formula & symmetry & system & theory & depth of the deepest CTL from the closest band edge [eV] \\
\hline
La2Mo2O9 & P1 & interstitial Cu & r2SCAN, against HSE06's band edges & 1.80 \\